DFT results

Crystal, Symmetry, Case, Theory, Traction at a rigid opening displacement of 0.25 Å [GPa], Traction at a rigid opening displacement of 0.45 Å [GPa], Traction at a rigid opening displacement of 0.57 Å [GPa], Traction at a rigid opening displacement of 0.65 Å [GPa], Traction at a rigid opening displacement of 0.9 Å [GPa], Traction at a rigid opening displacement of 1.4 Å [GPa]
MoSi2, "I4/mmm, no. 139", "(001) cleavage with Sc replacing Mo atoms at the fracture plane, C11b structure, Sc sheet of 2.44 nm⁻² or 1 per 4 primitive surface cells, uncharged cell, fracture plane between atomic layers spaced 1.33 Å, Si outermost on each face", r2SCAN meta-GGA, 25.0, 31.6, 32.5, 32.2, 28.7, 16.3